Calculated properties

amorphous In-Ga-Zn oxide (In:Ga:Zn = 3:2:1), Zn atom (with a share of the trapped electrons; neighbours O at 1.91, 1.97 and 2.06 Å; nearest metal Ga at 2.52 Å; 2.91 Å from the defect) at interstitial H (charge -1; as a hydroxyl; nearest metals Ga at 2.4 Å, In at 2.8 Å, Zn at 2.9 Å, Zn at 3.0 Å and Ga at 3.6 Å) | HSE06 on r2SCAN geometries (remark: such values missed their lab check; a learned potential made the glass; it may ionize in a larger cell; metals trap two of the electrons, and in HSE06 such forms are almost never as stable as charge +1; includes a lasting rearrangement of the glass) | quadrupole coupling C_Q of ⁶⁷Zn: 32.0 MHz | field-gradient asymmetry η: 0.25
Ga-Zn-O in the amorphous phase (Ga:Zn at. ratio 2:1), Zn atom (bonded to 4 O; 2.52 Å from the defect) at interstitial H (charge -1; as a hydroxyl; nearest metals Ga at 2.3 Å, Zn at 2.5 Å, Ga at 2.7 Å, Zn at 2.8 Å and Ga at 2.9 Å) | DFT (r2SCAN) (remark: such values missed their lab check; a learned potential made the glass; metals trap two of the electrons; the sign means little, as η is near 1) | quadrupole coupling C_Q of ⁶⁷Zn: -22.4 MHz | field-gradient asymmetry η: 0.97
In-Zn-O in the amorphous phase (In:Zn at. ratio 1:1), Zn atom (neighbours O at 1.91, 1.94, 2.16 and 2.26 Å; nearest metal Zn at 2.87 Å; 1.75 Å from the defect) at an O vacancy (charge +2; the missing O was bonded to 3 In and 1 Zn; nearest metals Zn at 1.8 Å, In at 2.5 Å, In at 2.7 Å, In at 2.7 Å and Zn at 3.0 Å) | HSE06 on r2SCAN geometries (remark: such values missed their lab check; a learned potential made the glass; includes a lasting rearrangement of the glass) | quadrupole coupling C_Q of ⁶⁷Zn: 44.4 MHz | field-gradient asymmetry η: 0.83
In-Zn-O in the amorphous phase (In:Zn at. ratio 1:3), Zn atom (bonded to 4 O; 3.08 Å from the defect) at an O vacancy holding one H (charge -1; as H on metal; the missing O was bonded to 1 In and 3 Zn; nearest metals Zn at 1.3 Å, In at 2.0 Å, Zn at 2.1 Å, Zn at 2.3 Å and Zn at 3.1 Å) | DFT (r2SCAN) (remark: such values missed their lab check; a learned potential made the glass; it may ionize in a larger cell; metals trap two of the electrons, and in HSE06 such forms are almost never as stable as charge +1) | quadrupole coupling C_Q of ⁶⁷Zn: 14.8 MHz | field-gradient asymmetry η: 0.43
low-density a-InGaZnO4 model with ρ = 5.53 g·cm⁻³, Zn atom (bonded to 4 O; 3.95 Å from the defect) at interstitial H (charge +1; as a hydroxyl; nearest metals Ga at 2.3 Å, Zn at 2.3 Å, Zn at 2.7 Å, Ga at 2.8 Å and In at 3.0 Å) | DFT (r2SCAN) (remark: such values missed their lab check; a learned potential made the glass) | quadrupole coupling C_Q of ⁶⁷Zn: -20.1 MHz | field-gradient asymmetry η: 0.46
Ga-Zn-O in the amorphous phase (Ga:Zn at. ratio 1:1), Zn atom (bonded to 4 O; 3.37 Å from the defect) at an O vacancy (charge +2; the missing O was bonded to 2 Ga and 2 Zn; nearest metals Ga at 1.8 Å, Ga at 2.0 Å, Zn at 2.1 Å, Zn at 2.6 Å and Zn at 3.4 Å) | LAK on r2SCAN geometries (remark: such values missed their lab check; a learned potential made the glass; the sign means little, as η is near 1) | quadrupole coupling C_Q of ⁶⁷Zn: -20.4 MHz
amorphous mixed oxide of indium, gallium and zinc in the atomic proportions 1:4:1, Zn atom (bonded to 5 O; 3.44 Å from the defect) at an O vacancy holding one H (charge +1; as H on metal; the missing O was bonded to 2 Ga and 1 Zn; nearest metals Ga at 1.9 Å, Ga at 1.9 Å, Zn at 2.3 Å, Zn at 3.6 Å and Zn at 3.7 Å) | LAK on r2SCAN geometries (remark: such values missed their lab check; a learned potential made the glass) | quadrupole coupling C_Q of ⁶⁷Zn: 24.7 MHz
amorphous In-Ga-Zn oxide (In:Ga:Zn = 1:3:6), Zn atom (bonded to 4 O; 3.75 Å from the defect) at an O vacancy with one H 4.2 Å away (charge -1; as H on metal; the missing O was bonded to 1 Ga and 3 Zn; the metals nearest to the vacant site are Zn at 1.4 Å, Zn at 1.4 Å, Zn at 1.6 Å, Zn at 3.4 Å and Zn at 3.4 Å) | HSE06 on r2SCAN geometries (remark: such values missed their lab check; a learned potential made the glass; metals trap two of the electrons, and in HSE06 such forms are almost never as stable as charge +1) | quadrupole coupling C_Q of ⁶⁷Zn: 21.7 MHz